| Formula | Case | Functional | Remark | Change in the cell's dipole moment on adsorption (positive if its positive end points outward) [e Å] | Shift in the adsorption energy due to zero-point vibrations [eV] | ΔS_ads^harm at 250 °C, 1 bar [J/(mol K)] |
|---|---|---|---|---|---|---|
| amorphous SiO2 with 4.1 OH per 100 Å² of surface | aniline adsorbed, 1.45 nm² of surface per supercell | r2SCAN+rVV10 | one patch of a glass that a learned potential made; the slab has a lower form | 0.01 | 0.05 | -176 |